Simulation summary

At the r²SCAN+rVV10 level, 2H-WSe2 (P63/mmc) with Tc on 4.17% of the W sites (6.7×10²⁰ cm⁻³) (bulk layered crystal, periodic array of neutral dopants, at the undoped r2SCAN+rVV10 lattice, site symmetry mm2) (remark: not checked against measurements; another form is close in energy, and other methods may prefer it) shows an average linear lattice expansion if the cell were free to relax of -0.001 %, a lattice strain parallel to c on releasing the cell constraint of -0.068 %, a strain normal to the c axis if the cell were allowed to relax of 0.033 %, a dopant-induced linear strain normalized to dopant density of -0.01 Å³ and a theoretical ΔEg from dopant-induced strain only of -0.004 eV.

At the r²SCAN+rVV10 level, 2H-WS₂:Ti (P63/mmc, [Ti] = 7.7×10²⁰ cm⁻³, 4.17% of W sites) (bulk layered crystal, periodic array of neutral dopants, at the undoped r2SCAN+rVV10 lattice) (remark: not checked against measurements) shows an average linear lattice expansion if the cell were free to relax of -0.074 %, a lattice strain parallel to c on releasing the cell constraint of -0.988 %, a strain normal to the c axis if the cell were allowed to relax of 0.383 %, a dopant-induced linear strain normalized to dopant density of -0.97 Å³ and a theoretical ΔEg from dopant-induced strain only of -0.056 eV.